Simulation summary

Formula	Space group	System	Theory	Remark	Defect formation energy [eV]
HfZrO4	P-4m2, #115	neutral vacancy on the oxygen sublattice (V(O)) (next to 2 Zr), pure-element reservoirs, 24-atom supercell	GGA-PBE	doubtful: it includes the strain energy of another functional's geometry	5.84
LaYAl6	P-6m2	neutral La vacancy, 48-atom cell, from the pure elements	r²SCAN	-	3.78
Pt3NiAl4	R3, #146	neutral interstitial boron atom (B(i)), biaxially strained by -0.5% in the (0001) plane ({111} in cubic notation), cell of 32 atoms, elemental reference states	r²SCAN	doubtful: it includes the strain energy of another functional's geometry	2.35
Ga3Li	R-3m, #166	neutral interstitial hydrogen atom (H(i)), in-plane strain: -1.6% biaxial, plane: (111), cell size: 36 atoms, μ_Ga at the Ga-rich limit	PET-OMat-S (machine-learned potential)	-	0.71
SnSiC2	P3m1	neutral H interstitial, 32-atom cell, from the pure elements	optB86b-vdW	doubtful: it includes the strain energy of another functional's geometry	2.28
Hf3TiO8	I-42m, #121	neutral vacancy on the oxygen sublattice (V(O)) (3-fold site), pure-element reservoirs, 24-atom supercell	SCAN	doubtful: it includes the strain energy of another functional's geometry	6.48
In2GaAl2As5	Cm, #8	neutral antisite arsenic on the aluminum sublattice (As(Al)) (site 1 of 2), pure-element reservoirs, 30-atom supercell	PET-OMat-S (machine-learned potential)	-	1.90
HfTiNb2N4	Pmm2, #25	neutral vacancy on the nitrogen sublattice (V(N)) (next to 2 Hf, 2 Nb and 2 Ti), pure-element reservoirs, 32-atom supercell	GGA-PBE	doubtful: it includes the strain energy of another functional's geometry	2.90
WMoTe4	P-6m2, #187	neutral interstitial copper atom (Cu(i)), pure-element reservoirs, 24-atom supercell	rev-vdW-DF2	-	1.45
SrSe2	I4/mcm, #140	neutral vacancy on the strontium sublattice (V(Sr)), 24-atom supercell, Se-rich conditions	SCAN	doubtful: it includes the strain energy of another functional's geometry	0.94
PbSiC2	P3m1, #156	neutral vacancy on the silicon sublattice (V(Si)) (site 2 of 3), pure-element reservoirs, 36-atom supercell	GGA-PBE	doubtful: it includes the strain energy of another functional's geometry	5.82
eta2-AlCu	C2/m	neutral Cu vacancy (site 2 of 3), 30-atom cell, Cu-rich	GGA-PBE	-	0.89